formula	symmetry	case	method	remark	result
β-Si3N4 (0001) surface without adsorbates	-	C atom (bonded to 3 H and N; C-N 1.50 Å; one of 3 alike) of intact adsorbed Hf(NEtMe)4, adsorbed at a surface density of 0.67 × 10¹⁴ per cm²	r2SCAN on r2SCAN+rVV10 geometries	the surface is metastable, as it has a lower form; partly dissociated, with a bond stretched by over 18%	Bader charge of C (ground state) 0.26 e; Bader charge of C (with the core hole, counting its charge) -0.81 e; adsorbate's gain of Bader electrons with the core hole (which overstates the charge transfer) 0.17; range of the initial-state C 1s shifts over the like atoms (highest less lowest) 0.17 eV
Co	Fm-3m	C interstitial defect, 108 atoms in the defect-free supercell	r2SCAN	-	Bader charge of C -0.96 e; shortest C-Co distance 1.86 Å; coordination number of C 6; relaxation volume 4.8 Å³; isotropic value of the elastic dipole tensor 6.2 eV